Calculated properties

Crystal, Symmetry, System, Method, Remark, Result
Y2AsN, P4/mmm, under 2.5 GPa, r2SCAN, without LO-TO splitting, top zone-centre optical mode 296 cm⁻¹
PbCdSSe, P63mc, under 1 GPa, r²SCAN+rVV10, -, lattice parameter along the a axis 4.065 Å; unit-cell edge length c 15.36 Å; mass per unit volume 6.505 g/cm^3; mean nearest-neighbour (NN) spacing 2.641 Å; mean distance d_avg of the 4 nearest atoms from the Cd site 2.567 Å